DFT results

Task: estimate the PBEsol on r2SCAN geometries result for an Mo atom inserted into amorphous W64B20N16 (atom relaxed after insertion at the largest voids, unweighted mean over sites) (remark: not checked against measurements; a learned potential made the glass).
Answer: insertion energy relative to bulk Mo 0.41 eV

Q: What does RPBE on r2SCAN geometries give for a Ti dopant on a Ta site (Ti_Ta) in TaN (P-6m2, #187) (rich limits from the elemental reference phases or the onset of spontaneous vacancy formation, neglecting secondary compound phases) (remark: not checked against measurements)?
A: The solution energy of Ti under Ta-rich conditions, relative to bulk Ti is -0.75 eV and the solution energy of Ti under N-rich conditions, relative to bulk Ti is -2.64 eV.

Task: estimate the r2SCAN+rVV10 on r2SCAN geometries result for an Ni atom inserted into amorphous Al2O3 (total charge +2, E_F halfway between the band edges, sample mean over cells with the metal at each cell's lowest-energy site) (remark: not checked against measurements; a learned potential made the glass; the glass settled further in some cells).
Answer: insertion energy relative to bulk Ni 1.61 eV and formation energy with μ_Ni set to the energy of an isolated Ni atom -3.24 eV

Task: estimate the r2SCAN+rVV10 result for one Ar atom in amorphous SiO_x network with stoichiometry x = 1.75 (represented by Si40O70) (deepest energy well in a single cell, centered 3.25 Å from the closest atom of the undisturbed matrix, with a closest contact of 3.28 Å between Ar and O) (remark: not checked against measurements; the glass is a bond-switching model).
Answer: insertion energy (from the gas phase, negative when bound) -0.26 eV and ΔZPE of dissolution 0.01 eV